Relaxed structures from a DFT study of a free-standing 0.21 nm thick (110) film of AuAl2 (Fm-3m); 1 atomic layer

They can include metastable forms, forms that only their symmetry keeps from distorting, and reference structures, such as a clean host or a free molecule. Many lattices were held, and may come from another functional.

A film (2 Al and 1 Au atoms), relaxed in PBEsol:
3
Lattice="4.2457 0 0 0 6.0043 0 0 0 15" pbc="T T F"
Al 0 1.532 7.5
Au 2.123 3.002 7.5
Al 0 4.472 7.5

A film (2 Al and 1 Au atoms), relaxed in r2SCAN:
3
Lattice="4.2457 0 0 0 6.0043 0 0 0 15" pbc="T T F"
Al 0 1.539 7.5
Au 2.123 3.002 7.5
Al 0 4.466 7.5
